Q: What does DFT-PBEsol give for neutral V_B in CoFeLaB2 in No. 119 (supercell size: 25 atoms)?
A: The density of states within about 0.4 eV of the Fermi energy is 0.759 states/eV per atom, the spin polarisation in the vicinity of the Fermi level is -18.02 %, the total magnetization of the cell is 2.4 μ_B and the maximum atom-resolved spin moment is 1.096 μ_B.

Task: estimate the DFT-PBEsol result for a neutral Mg-on-Ir antisite in MgTiIrRh in F-43m (32-atom cell).
Answer: density of states within about 0.4 eV of the Fermi energy 0.313 states/eV per atom

Q: What does DFT-HSE06 give for PdRh2Mg6 in No. 164?
A: The density of states within about 0.4 eV of the Fermi energy is 0.257 states/eV per atom.

Q: What does DFT-HSE06 give for Si_Ga in GaCu2AuTe4 in No. 121 (on 1 of 4 sublattice sites)?
A: The density of states within about 0.4 eV of the Fermi energy is 0.453 states/eV per atom.

Task: estimate the mBEEF result for neutral V_Al in Al2Cu3Y in No. 191 (supercell size: 54 atoms).
Answer: density of states within about 0.4 eV of the Fermi energy 0.442 states/eV per atom

Q: What does DFT-HSE06 give for Cr_Zr in rocksalt zirconium(III) nitride in No. 225 (6.25% Cr doping)?
A: The density of states within about 0.4 eV of the Fermi energy is 0.270 states/eV per atom, the spin polarisation in the vicinity of the Fermi level is 1.11 % and the maximum atom-resolved spin moment is 2.605 μ_B.

Q: What does DFT-r2SCAN give for Nb_In in InTi2N MAX phase (on 1 of 8 sublattice sites)?
A: The density of states within about 0.4 eV of the Fermi energy is 0.535 states/eV per atom.

Task: estimate the vdW-DF2 result for TaMnNi14 in P4/mmm.
Answer: density of states within about 0.4 eV of the Fermi energy 1.339 states/eV per atom, spin polarisation in the vicinity of the Fermi level -29.68 % and maximum atom-resolved spin moment 3.150 μ_B

Q: What does SOGGA give for Nb3S4 in No. 176?
A: The density of states within about 0.4 eV of the Fermi energy is 0.388 states/eV per atom.

Q: What does vdW-DF2 give for neutral In_Pd (next to 4 In and 8 Pd) in In2AuPd5 in No. 139 (supercell size: 32 atoms) (remark: doubtful)?
A: The density of states within about 0.4 eV of the Fermi energy is 0.263 states/eV per atom.

Task: estimate the SCAN+rVV10 result for Na_Al in D0a AlCu3 (25% Na doping).
Answer: density of states within about 0.4 eV of the Fermi energy 0.288 states/eV per atom

Q: What does DFT-PBEsol give for Fe_Ru (site 2 of 2) in Ru2Si in No. 62 (on 1 of 16 sublattice sites)?
A: The density of states within about 0.4 eV of the Fermi energy is 0.815 states/eV per atom, the spin polarisation in the vicinity of the Fermi level is -4.53 %, the total magnetization of the cell is 1.324 μ_B and the maximum atom-resolved spin moment is 1.364 μ_B.

Q: What does HSE06+D3(BJ) give for Sb_Te (site 2 of 3) in NbHf2S3Te3 in No. 156 (on 1 of 12 sublattice sites)?
A: The density of states within about 0.4 eV of the Fermi energy is 0.365 states/eV per atom.

Task: estimate the r2SCAN+rVV10 result for Ru_Rh in Rh3W in No. 194 (on 1 of 18 sublattice sites).
Answer: density of states within about 0.4 eV of the Fermi energy 0.650 states/eV per atom

Task: estimate the DFT-PBEsol result for neutral vanadium on the zinc site in V3Zn2O8 in No. 12 (supercell size: 26 atoms) (remark: doubtful: the moment doesn't fit the electron count, so bands are partly filled on this k-mesh).
Answer: density of states within about 0.4 eV of the Fermi energy 0.481 states/eV per atom, spin polarisation in the vicinity of the Fermi level 45.71 %, total magnetization of the cell 4.898 μ_B and maximum atom-resolved spin moment 1.114 μ_B

Q: What does r2SCAN+rVV10 give for Co8Nb3Ta in No. 156?
A: The density of states within about 0.4 eV of the Fermi energy is 1.175 states/eV per atom, the spin polarisation in the vicinity of the Fermi level is -16.82 % and the maximum atom-resolved spin moment is 1.764 μ_B.

Task: estimate the DFT-r2SCAN result for SnVHf10Sb4 in No. 5.
Answer: density of states within about 0.4 eV of the Fermi energy 0.724 states/eV per atom

Task: estimate the DFT (LDA) result for Au_Ni in L12 Ni3Pt (on 1 of 24 sublattice sites).
Answer: density of states within about 0.4 eV of the Fermi energy 1.647 states/eV per atom, spin polarisation in the vicinity of the Fermi level -41.51 %, total magnetization of the cell 16.24 μ_B and maximum atom-resolved spin moment 0.637 μ_B

Task: estimate the DFT-PBEsol result for Li_Pd (site 2 of 2) in D024 Pd3Ti (on 1 of 36 sublattice sites).
Answer: density of states within about 0.4 eV of the Fermi energy 0.550 states/eV per atom

Q: What does DFT-HSE06 give for a neutral Y vacancy (next to 4 Al and 3 Au) in Y4Au3Al in Pmm2 (32-atom cell)?
A: The density of states within about 0.4 eV of the Fermi energy is 0.642 states/eV per atom.

Q: What does DFT-PBEsol give for Hf_Ti (11-fold site) in Ti6GeSi2 in No. 157 (on 1 of 18 sublattice sites)?
A: The density of states within about 0.4 eV of the Fermi energy is 0.700 states/eV per atom.

Task: estimate the r2SCAN+SOC result for neutral Sc_i in Sn3Pt2Sc3 in No. 157 (supercell size: 24 atoms).
Answer: density of states within about 0.4 eV of the Fermi energy 0.452 states/eV per atom

Task: estimate the DFT-PBEsol result for a neutral Pt-on-Al antisite in PtAlO4 in I41md (24-atom cell) (remark: doubtful: the average over energy may be far from the value at the Fermi level itself, and can even change the other way).
Answer: density of states within about 0.4 eV of the Fermi energy 0.410 states/eV per atom

Task: estimate the DFT-r2SCAN result for Ag2AuCa4 in No. 166.
Answer: density of states within about 0.4 eV of the Fermi energy 0.654 states/eV per atom